hexagonal Mn₃Pd [P6̄m2, hexagonal]
functional: GGA-PBEsol
remark: doubtful
heat of formation: 0.10 eV atom⁻¹

Ga4Al4P3As5 [Pm]
functional: RPBE
remark: doubtful: it includes the strain energy of another functional's geometry
heat of formation: -0.44 eV atom⁻¹

rhombohedral Mg₂HfSiO₆ [R3, rhombohedral]
functional: r²SCAN
remark: doubtful: it includes the strain energy of another functional's geometry
heat of formation: -3.21 eV atom⁻¹

Ti2NbVSi4 [Pmm2]
functional: MS2
remark: doubtful: it includes the strain energy of another functional's geometry
heat of formation: -0.34 eV atom⁻¹